compound & symmetry & theory & result \\
\hline
ThUOs4 & F-43m & r²SCAN & computed band gap E$_{g}$ 0.00 eV \\
cubic NbK$_{2}$SbO$_{6}$ & Fm-3m & r²SCAN & total magnetic moment per atom 0.00 Bohr magnetons per atom \\